Simulation summary

Formula  Space group  Theory  Volume [Å³/atom]
Ba5Hg  C2/m, No. 12  r²SCAN  55.0
Ba2LiAg3In4  P-4m2, No. 115  MS-PBEl  27.1